DFT results

HSE06 run on Li2CaHfSe4 (space group P2/m) finished: computed direct band gap = 1.56 eV, computed Eg (with SOC) = 1.43 eV, computed smallest direct gap including spin–orbit coupling (SOC) = 1.43 eV
r2SCAN+U run on Mn3CrO6 (space group P1) finished: zz component of the Cr electric-field-gradient tensor in its principal axis system = -1.82 ×10²¹ V/m², asymmetry parameter η of the Cr EFG tensor = 0.26, Cr quadrupolar coupling constant CQ (absolute value) = 6.59 MHz, highest pure quadrupole resonance frequency of chromium = 3.33 MHz
r2SCAN+rVV10 shifted to the HSE06 gap run on MgIn2Se4 (space group R-3m) finished: computed onset energy in excess of the band gap Eg = 0.63 eV, direct absorption onset at α = 10 μm⁻¹ = 2.86 eV, direct contribution to the absorption coefficient at 589 nm = 2.0 per μm, ideal PCE at 0.5 μm absorber thickness (direct transitions only) = 23.0 %
r²SCAN run on MgScNpO6 (space group P-31c, no. 163) finished: mean Bader effective charge QB of Mg = 1.76 e, mean Bader effective charge QB of Sc = 2.18 e, mean Bader effective charge QB of Np = 2.92 e, mean Bader effective charge QB of O = -1.14 e
r2SCAN+rVV10 run on Rb2LiNp2Se6 (space group C2/m, no. 12) finished: volume = 32.0 Å³/atom
r2SCAN shifted to the HSE06 gap run on ternary skutterudite Ge3Ir2Se3 (space group R-3, no. 148) finished: long-wavelength limit of the optical refractive index n∞ = 3.55, optical permittivity ε_opt = 12.6, refractive index at 589 nm = 4.08, birefringence in the long-wavelength limit = 0.003, birefringence at 589 nm = 0.024, direct absorption onset at α = 1 μm⁻¹ = 1.52 eV
r²SCAN run on Nb2WAu (space group Cmmm) finished: mean Bader effective charge QB of Nb = 0.63 e, mean Bader effective charge QB of W = -0.44 e, mean Bader effective charge QB of Au = -0.81 e
r²SCAN run on V2Ru5Ir (space group Cm), 99Ru Mössbauer spectrum finished: average Mössbauer isomer shift (IS) referenced to ruthenium metal = 0.05 mm/s